Simulation summary

Formula	Symmetry	Case	Method	Strain perpendicular to the (0001) plane [%]
VC	P-6m2	+1% biaxial strain in the (0001) plane	PBEsol	-0.500
2H-CuGaO₂	-	-1% equibiaxial strain in (0001)	PBE	0.410
SnSi₃	R3m, no. 160	+1.5% equibiaxial strain in (0001)	PBEsol	-0.675
CdZnTe2	R3m	-1.5% biaxial strain in the (0001) plane	PBEsol	1.090